PET-OMat-S (machine-learned potential) run on MnFe5PdNi3 (P4mm) finished: elastic tensor component C44 = 120.4 GPa, Poisson's ratio (Voigt–Reuss–Hill average) = 0.162